Computed values

Task: estimate the DFT (r2SCAN) result for HfZrRh (P4/mmm).
Answer: average Bader charge of Hf 0.82 e, average Bader charge of Zr 1.01 e and average Bader charge of Rh -1.64 e

Q: What does DFT (r2SCAN) give for FeNi6Zn2 (P-62m)?
A: The reflectivity at 450 nm is 60 %, the reflectivity at 550 nm is 61 %, the reflectivity at 633 nm is 62 % and the reflectivity at 650 nm is 62 %.

Q: What does r²SCAN+rVV10 shifted to the HSE06 gap give for C15H11IO4 (P-1)?
A: The refractive index in the long-wavelength limit is 1.85, the high-frequency dielectric constant is 3.41, the index of refraction at 589 nm is 1.92, the long-wavelength Δn is 0.222, the double refraction for 589 nm light is 0.273 and the Abbe coefficient is 15.

Task: estimate the r²SCAN+U+rVV10 result for KV2Br6 (C2/m).
Answer: n(K 3p) per atom summed over filled states 6.0, potassium 3p band centre (filled states only, Fermi level at zero) -13.40 eV, n(V 3d) per atom summed over filled states 3.5, vanadium 3d band centre (filled states only, Fermi level at zero) -1.76 eV, n(Br 4p) per atom summed over filled states 5.5 and bromine 4p band centre (filled states only, Fermi level at zero) -3.04 eV